BaNi2Al9 (space group P6/mmm), Cu substituting for Ni, 1 in 4 / LAK (remark: doubtful: it includes the strain energy of another functional's geometry) / substitution energy E_sub 1.6 eV
B3 beryllium selenide, Co_Be center, on 1 of 16 sublattice sites / HSE06 / substitution energy E_sub 0.5 eV
rhombohedral magnesium telluride (space group R-3m, no. 166), Bi_Mg center, on 1 of 14 sublattice sites / HSE06+D3(BJ) / substitution energy E_sub 2.8 eV
tetragonal Ba2O6RuTa (space group P4/mmm, no. 123), N_O center (next to 2 Ta), on 1 of 24 sublattice sites / HSE06 / substitution energy E_sub 3.8 eV
LiNbO2 (space group P63/mmc), Zn substituting for Li, 1 in 8 / r2SCAN / substitution energy E_sub 4.5 eV
tetragonal As2CuGa3Te2 (space group P-4m2, no. 115), Bi_As center, on 1 of 8 sublattice sites / optPBE-vdW / substitution energy E_sub 0.9 eV
hexagonal Al3Ni2Sc (space group P63/mmc, no. 194), Au_Ni center, on 1 of 16 sublattice sites / PBEsol (remark: doubtful) / substitution energy E_sub 0.4 eV
L12 Rh3V, Na_V center, on 1 of 8 sublattice sites / HSE06 / substitution energy E_sub 3.0 eV
graphite (carbon) (space group P63/mmc, no. 194), Be_C center (site 1 of 2), on 1 of 48 sublattice sites / LDA (remark: doubtful: it includes the strain energy of another functional's geometry) / substitution energy E_sub 5.6 eV
hexagonal Hg3Y (space group P63/mmc, no. 194), Ag_Hg center, on 1 of 18 sublattice sites / PBEsol / substitution energy E_sub 0.3 eV
akimotoite (MgSiO3) (space group R-3), Re substituting for Mg, 1 in 14 / PBEsol / substitution energy E_sub 8.4 eV
orthorhombic Ag7Au2Sn3 (space group Amm2, no. 38), Hg_Au center, on 1 of 6 sublattice sites / HSE06 (remark: doubtful) / substitution energy E_sub 0.1 eV
orthorhombic N7Sc4Y3 (space group Imm2, no. 44), C_N center (site 3 of 7), on 1 of 14 sublattice sites / PET-OMat-S (machine-learned potential) / substitution energy E_sub 3.6 eV
tetragonal Ni2Si2Zr (space group I4/mmm, no. 139), Pb_Ni center, on 1 of 10 sublattice sites / HSE06 / substitution energy E_sub 4.4 eV
monoclinic PSSc4Se2 (space group P2/m, no. 10), Te_S center, on 1 of 4 sublattice sites / r²SCAN+SOC (remark: doubtful: it includes the strain energy of another functional's geometry) / substitution energy E_sub 2.2 eV
monoclinic As3Mg2PSi2 (space group C2, no. 5), S_P center, on 1 of 4 sublattice sites / r²SCAN-L (remark: doubtful: it includes the strain energy of another functional's geometry) / substitution energy E_sub 0.4 eV